First-principles data

reconstruction of clean monoclinic HfO2(001) in which 2 Cl were then put in place of O at 2.8 per nm², recoil ejection of Cl from the surface, one trajectory with 7.568 eV imparted along the outward normal to Cl lying 2.26 Å below the uppermost atom and held to the surface by 3 Cl-Hf bonds, 1.06 nm² surface cell at 0 K by r²SCAN molecular dynamics => kinetic energy of the chlorine atom's motion normal to the surface at 73.26 fs into the trajectory 2.13 eV, kinetic energy of the chlorine atom's motion normal to the surface at 89.57 fs into the trajectory 1.74 eV, kinetic energy of the chlorine atom's motion normal to the surface at 104.3 fs into the trajectory 1.52 eV